Q: What does r²SCAN+rVV10 give for Ga2AlAsTe3 (Pc, monoclinic)?
A: The bulk modulus B is 44 GPa.

Q: What does r2SCAN give for BeGa2GeN4 (I-42m, tetragonal)?
A: The bulk modulus B is 200 GPa.

Task: estimate the r²SCAN+rVV10 result for Ni2TiTe3 (P21/m).
Answer: bulk modulus B 36 GPa

Q: What does r²SCAN+rVV10 give for La2Ni2Cd (Cmmm)?
A: The bulk modulus B is 63 GPa.

Task: estimate the r2SCAN result for Pd3HgPbSe2 (R-3m, rhombohedral).
Answer: bulk modulus B 62 GPa

Q: What does r2SCAN give for LiZn2AlSe4 (I-42m)?
A: The bulk modulus B is 53 GPa.

Q: What does r2SCAN give for La4Ni3Ir (Pmm2, orthorhombic)?
A: The bulk modulus B is 63 GPa.

Q: What does r2SCAN give for CuPt15Se16 (Fmmm)?
A: The bulk modulus B is 113 GPa.

Task: estimate the r2SCAN result for Ta2W5Mo5 (C2/m, monoclinic).
Answer: bulk modulus B 282 GPa

Q: What does r2SCAN give for MgZr3Tc2 (P4/mmm, tetragonal)?
A: The bulk modulus B is 101 GPa.

Task: estimate the r2SCAN result for Li2Ag6Al (P42/mnm, tetragonal).
Answer: bulk modulus B 81 GPa

Q: What does LDA give for Ti3ON (Imm2, orthorhombic)?
A: The bulk modulus B is 220 GPa.